When a (001) slab of bismuth oxysulfide [No. 58] (9.5 Å thick film) is calculated with vdW-DF3-opt1, the ionization energy is 4.91 eV.